beta-GaS (space group #194) by r²SCAN+rVV10 shifted to the HSE06 gap → long-wavelength limit of the optical refractive index n$_∞$ 2.49, optical permittivity ε$_{opt}$ 6.21, n(589 nm) 2.63, long-wavelength refractive-index anisotropy 0.048, birefringence Δn at 589 nm 0.021, photon energy at which the direct absorption coefficient reaches 1 μm⁻¹ 2.91 eV [expt.: refractive index 2.715 (at 633 nm), electronic permittivity 6.7 (hexagonal, in the basal plane)]
tetragonal LiLuCu$_2$F$_8$ (space group #97) by r²SCAN shifted to the HSE06 gap → long-wavelength limit of the optical refractive index n$_∞$ 1.52, optical permittivity ε$_{opt}$ 2.30, n(589 nm) 1.53, long-wavelength refractive-index anisotropy 0.032, birefringence Δn at 589 nm 0.035, Abbe number V$_d$ 81
SrAg2O4 (space group I41/a) by r²SCAN shifted to the HSE06 gap → long-wavelength limit of the optical refractive index n$_∞$ 2.50, optical permittivity ε$_{opt}$ 6.27, n(589 nm) 2.75, long-wavelength refractive-index anisotropy 0.382, birefringence Δn at 589 nm 0.481, photon energy at which the direct absorption coefficient reaches 1 μm⁻¹ 2.67 eV
cubic Ca$_6$NbO$_8$ (space group #225) by r²SCAN shifted to the HSE06 gap → long-wavelength limit of the optical refractive index n$_∞$ 1.89, optical permittivity ε$_{opt}$ 3.58, n(589 nm) 1.99, photon energy at which the direct absorption coefficient reaches 1 μm⁻¹ 2.18 eV, calculated blueshift of the absorption onset from the bandgap 0.88 eV, photon energy at which the direct absorption coefficient reaches 10 μm⁻¹ 5.90 eV
Zn2TeS (space group P-4m2) by r²SCAN shifted to the HSE06 gap → long-wavelength limit of the optical refractive index n$_∞$ 2.54, optical permittivity ε$_{opt}$ 6.44, n(589 nm) 2.76, long-wavelength refractive-index anisotropy 0.019, birefringence Δn at 589 nm 0.050, photon energy at which the direct absorption coefficient reaches 1 μm⁻¹ 2.02 eV
SeS (space group Fddd) by r²SCAN+rVV10 shifted to the HSE06 gap → long-wavelength limit of the optical refractive index n$_∞$ 2.16, optical permittivity ε$_{opt}$ 4.65, n(589 nm) 2.35, long-wavelength refractive-index anisotropy 0.288, birefringence Δn at 589 nm 0.427, photon energy at which the direct absorption coefficient reaches 1 μm⁻¹ 2.46 eV
monoclinic Cs$_3$NdAc$_2$Te$_6$ (space group #12) by r²SCAN+rVV10 shifted to the HSE06 gap → long-wavelength limit of the optical refractive index n$_∞$ 2.36, optical permittivity ε$_{opt}$ 5.57, n(589 nm) 2.60, long-wavelength refractive-index anisotropy 0.098, birefringence Δn at 589 nm 0.169, photon energy at which the direct absorption coefficient reaches 1 μm⁻¹ 2.75 eV
BiRh(SeO3)3 (space group P212121) by r²SCAN shifted to the HSE06 gap → long-wavelength limit of the optical refractive index n$_∞$ 2.05, optical permittivity ε$_{opt}$ 4.20, n(589 nm) 2.11, long-wavelength refractive-index anisotropy 0.050, birefringence Δn at 589 nm 0.057, Abbe number V$_d$ 24
orthorhombic AgCuSbO$_4$ (space group #74) by r²SCAN shifted to the HSE06 gap → long-wavelength limit of the optical refractive index n$_∞$ 2.17, optical permittivity ε$_{opt}$ 4.70, n(589 nm) 2.46, long-wavelength refractive-index anisotropy 0.139, birefringence Δn at 589 nm 0.346, photon energy at which the direct absorption coefficient reaches 1 μm⁻¹ 2.04 eV
Ra3SrSe4 (space group Cmmm) by r²SCAN+rVV10 shifted to the HSE06 gap → long-wavelength limit of the optical refractive index n$_∞$ 2.17, optical permittivity ε$_{opt}$ 4.72, n(589 nm) 2.29, long-wavelength refractive-index anisotropy 0.003, birefringence Δn at 589 nm 0.005, Abbe number V$_d$ 12
CaBiGaB2O7 (space group Cmm2) by r²SCAN shifted to the HSE06 gap → long-wavelength limit of the optical refractive index n$_∞$ 1.96, optical permittivity ε$_{opt}$ 3.82, n(589 nm) 2.00, long-wavelength refractive-index anisotropy 0.055, birefringence Δn at 589 nm 0.060, Abbe number V$_d$ 34
orthorhombic Cu$_5$PSe$_4$Cl$_2$ (space group #38) by r²SCAN shifted to the HSE06 gap → long-wavelength limit of the optical refractive index n$_∞$ 2.87, optical permittivity ε$_{opt}$ 8.22, n(589 nm) 3.53, long-wavelength refractive-index anisotropy 0.106, birefringence Δn at 589 nm 0.215, photon energy at which the direct absorption coefficient reaches 1 μm⁻¹ 1.92 eV